DFT results

the 180° domain wall on the (11-20) plane in wurtzite CuI (armchair polarity-inversion boundary at -3% biaxial strain across the c axis) was studied in r2SCAN+rVV10 (remark: this method missed its lab check), where its expansion across the wall equals -12 pm.
Within PBEsol ΔSCF on r2SCAN+rVV10 geometries, a surface Mg atom (bonded to 5 O, and to O of the adsorbate; 0.1 Å above the adsorbate-free surface's top heavy atom; one of 2 alike) beside intact adsorbed acetylacetone (enol) on clean MgO(100) slab (adsorbed at a surface density of 0.71 × 10¹⁴ per cm²) (remark: its calibration, in a metal, may not carry over; at best metastable, as a reacted form is lower) is found to have a core-level Mg 2p3/2 binding energy (from the vacuum level of the adsorbate-free surface, calibrated to one measured line) of 53.60 eV.